Calculated properties

Calculations on the aqueous conversion of [Cu(C3H4N2)2(OH)(H2O)2]⁺ (square pyramidal, doublet, ligand bound by 2 ring N, protonated at ring N ×2) to [Cu(C3H4N2)2(OH)(H2O)]⁺ (square planar, doublet, ligand bound by 2 ring N, protonated at ring N ×2) (balanced by liquid water; ligand, in any protonation state: pyrazole) with PBE0-D3(BJ)/SMD//B3LYP-D4 with no outer waters (remark: not checked against measurements) yield a standard Gibbs energy change at 25 °C of 2.3 kJ/mol.
With LC-ωPBE-D3(BJ)/SMD//B3LYP-D4 with no outer waters, we obtain for the aqueous conversion of [Mn(C3H4N2)2(H2O)5]²⁺ (pentagonal bipyramidal, sextet, ligand bound by 2 ring N, protonated at ring N ×2) to [Mn(C3H4N2)2(H2O)3]²⁺ (trigonal bipyramidal, sextet, ligand bound by 2 ring N, protonated at ring N ×2) (balanced by liquid water; ligand, in any protonation state: pyrazole) (remark: not checked against measurements) a standard Gibbs energy change at 25 °C of -17.9 kJ/mol.
Calculations on the aqueous conversion of [CrO2(C2O4)(H2O)] (distorted trigonal bipyramidal, singlet, ligand bound by 2 carboxyl O) to [CrO2(C2HO4)(OH)(H2O)] (octahedral, singlet, ligand bound by 2 carboxyl O, protonated at carboxyl O) (balanced by liquid water; ligand, in any protonation state: oxalate) with r²SCAN-D4/SMD//B3LYP-D4 with no outer waters (remark: not checked against measurements) yield a standard Gibbs energy change at 25 °C of 16.4 kJ/mol.
Calculations on the aqueous conversion of [Cd(CH2N5)2(H2O)4] (distorted octahedral, singlet, ligand bound by 2 ring N) to [Cd(CH2N5)2(H2O)3] (trigonal bipyramidal, singlet, ligand bound by 2 ring N) (balanced by liquid water; ligand, in any protonation state: 5-aminotetrazolate) with PBE0-D3(BJ)/SMD//B3LYP-D4 with no outer waters (remark: not checked against measurements) yield a standard Gibbs energy change at 25 °C of -1.5 kJ/mol.
Calculations on the aqueous conversion of [Ce(C7H5O2)(H2O)7]²⁺ (capped square antiprismatic, doublet, ligand bound by 2 carboxyl O) to [Ce(C7H5O2)(H2O)8]²⁺ (tricapped trigonal prismatic, doublet, ligand bound by 1 carboxyl O) (balanced by liquid water; ligand, in any protonation state: benzoate) with r²SCAN-D4/SMD//B3LYP-D4 with no outer waters (remark: not checked against measurements; Ce's f orbital was held fixed, which can move it by several kJ/mol) yield a standard Gibbs energy change at 25 °C of 5.1 kJ/mol.
Calculations on the aqueous conversion of [Bi(NO3)(OH)(H2O)5]⁺ (distorted pentagonal bipyramidal, singlet, ligand bound by 1 O) to [Bi(NO3)(OH)(H2O)4]⁺ (pentagonal pyramidal, singlet, ligand bound by 1 O) (balanced by liquid water; ligand, in any protonation state: nitrate) with ωB97M-V/SMD//B3LYP-D4 with no outer waters (remark: not checked against measurements) yield a standard Gibbs energy change at 25 °C of -14.1 kJ/mol.
With ωB97M-V/SMD//B3LYP-D4 with no outer waters, we obtain for the aqueous conversion of [Fe(CN)2(H2O)4]⁺ (octahedral, doublet, ligand bound by 2 C) to [Fe(CN)(HCN)(OH)(H2O)3]⁺ (octahedral, sextet, ligand bound by 1 C and 1 N, protonated at C) (balanced by liquid water; ligand, in any protonation state: cyanide) (remark: not checked against measurements) a standard Gibbs energy change at 25 °C of -14.5 kJ/mol.
Calculations on the aqueous conversion of [ScCl(H2O)5]²⁺ (octahedral, singlet) to [ScCl(H2O)6]²⁺ (pentagonal bipyramidal, singlet) (balancing H2O in the liquid state) with r²SCAN-D4/SMD//B3LYP-D4 with no outer waters (remark: not checked against measurements) yield a standard Gibbs energy change at 25 °C of 7.6 kJ/mol.
With ωB97M-V/SMD//B3LYP-D4 with no outer waters, we obtain for the aqueous conversion of [WO2(C3H2O4)2]²⁻ (distorted octahedral, singlet, ligand bound by 4 carboxyl O) to [WO2(C3H2O4)(C3H3O4)(OH)]²⁻ (octahedral, singlet, ligand bound by 3 carboxyl O, protonated at carboxyl O) (balanced by liquid water; ligand, in any protonation state: malonate) (remark: not checked against measurements) a standard Gibbs energy change at 25 °C of 18.4 kJ/mol.
With PBE0-D3(BJ)/SMD//B3LYP-D4 with no outer waters, we obtain for the aqueous conversion of [Ba(C2H6O7P2)(H2O)7] (tricapped trigonal prismatic, singlet, ligand bound by 2 phosphoryl O, protonated at alcohol O and phosphoryl O ×2) to [Ba(C2H6O7P2)(H2O)6] (capped square antiprismatic, singlet, ligand bound by 1 alcohol OH and 2 phosphoryl O, protonated at coordinated alcohol O and phosphoryl O ×2) (balanced by liquid water; ligand, in any protonation state: 1-hydroxyethane-1,1-diphosphonate) (remark: not checked against measurements) a standard Gibbs energy change at 25 °C of -2.6 kJ/mol.
Calculations on the aqueous conversion of [Sr(H3SiO4)(OH)(H2O)6] (distorted dodecahedral, singlet, ligand bound by 1 OH, protonated at O ×2 and coordinated O) to [Sr(H2SiO4)(H2O)6] (dodecahedral, singlet, ligand bound by 2 O, protonated at O ×2) (balanced by liquid water; ligand, in any protonation state: silicate) with PBE0-D3(BJ)/SMD//B3LYP-D4 with no outer waters (remark: not checked against measurements) yield a standard Gibbs energy change at 25 °C of 6.2 kJ/mol.
With r²SCAN-D4/SMD//B3LYP-D4 with no outer waters, we obtain for the aqueous conversion of [Ce(C6H4O2)2(C6H5O2)(OH)]³⁻ (roughly octahedral, doublet, ligand bound by 5 phenolic O, protonated at phenolic O) to [Ce(C6H4O2)3]³⁻ (octahedral, doublet, ligand bound by 6 phenolic O) (balanced by liquid water; ligand, in any protonation state: catecholate) (remark: not checked against measurements; Ce's f orbital was held fixed, which can move it by several kJ/mol) a standard Gibbs energy change at 25 °C of -5.5 kJ/mol.
Calculations on the aqueous conversion of [As(C4H2O6)(OH)3]²⁻ (octahedral, singlet, ligand bound by 2 alcohol O and 1 carboxyl O) to [As(C4H3O6)(OH)4]²⁻ (octahedral, singlet, ligand bound by 1 alcohol O and 1 carboxyl O, protonated at alcohol O) (balanced by liquid water; ligand, in any protonation state: L-tartrate) with ωB97M-V/SMD//B3LYP-D4 with 12 explicit outer waters and a learned potential's vibrations (remark: not checked against measurements; unsure by about 10 kJ/mol) yield a standard Gibbs energy change at 25 °C of 10.0 kJ/mol.
With ωB97M-V/SMD//B3LYP-D4 with no outer waters, we obtain for the aqueous conversion of [Ti(C2O4)2(OH)(H2O)]⁻ (distorted octahedral, singlet, ligand bound by 4 carboxyl O) to [Ti(C2HO4)(C2O4)(OH)2]⁻ (octahedral, singlet, ligand bound by 4 carboxyl O, protonated at carboxyl O) (balanced by liquid water; ligand, in any protonation state: oxalate) (remark: not checked against measurements) a standard Gibbs energy change at 25 °C of 12.4 kJ/mol.
With ωB97M-V/SMD//B3LYP-D4 with 12 explicit outer waters and a learned potential's vibrations, we obtain for the aqueous conversion of [Co(NO3)3(H2O)3]⁻ (octahedral, quartet, ligand bound by 3 O) to [Co(NO3)3(H2O)]⁻ (tetrahedral, quartet, ligand bound by 3 O) (balanced by liquid water; ligand, in any protonation state: nitrate) (remark: not checked against measurements; unsure by about 10 kJ/mol) a standard Gibbs energy change at 25 °C of 33.0 kJ/mol.
Calculations on the aqueous conversion of [CrO3(C2H4O2)] (tetrahedral, singlet, ligand bound by 1 carboxyl O, protonated at carboxyl O) to [CrO3(C2H4O2)(H2O)] (trigonal bipyramidal, singlet, ligand bound by 1 carboxyl O, protonated at carboxyl O) (balanced by liquid water; ligand, in any protonation state: acetate) with ωB97M-V/SMD//B3LYP-D4 with 12 explicit outer waters and a learned potential's vibrations (remark: not checked against measurements; unsure by about 10 kJ/mol; a species may have a lower form) yield a standard Gibbs energy change at 25 °C of 15.0 kJ/mol.